SiN:H (Si-rich, amorphous, H content 13 at.%, model Si52N56H16), reaction Si-H + HBr → Si-Br + H2 of one molecule with one Si-H bond, at one 1.5 Å bond picked for a low transition state and for a low product, with the attacked Si bonded to 1 H, 2 N and 1 Si, and the leaving H to 1 Si by r²SCAN on r²SCAN+rVV10 geometries (remark: barely checked against measurements; the glass is a bond-switching model; probably about 0.2 eV too low, to judge by coupled cluster on molecules) -> transition-state energy (relative to the free gas and the empty glass) 0.35 eV, activation barrier (from the molecule's lowest state beside the bond) 0.32 eV
amorphous NbN with one added Cu atom, initial guess: largest voids, structure relaxed, mean across sites by RPBE on r²SCAN geometries (remark: the same calculation in r2SCAN missed its lab check; a learned potential made the glass; an estimate, as the glass settled further at some sites; the glass settled further at some sites; single hops understate the barrier to diffusion) -> solution energy at the easiest hop's saddle (against bulk Cu) 2.86 eV